Simulation summary

* Cd3STe2 in Cm, #8, -2.4% isotropic strain within the (001) plane: r2SCAN mean electron mass 0.10 electron masses
* LaYTa2O8 in C2, #5: PBE (remark: doubtful) mean electron mass 1.34 electron masses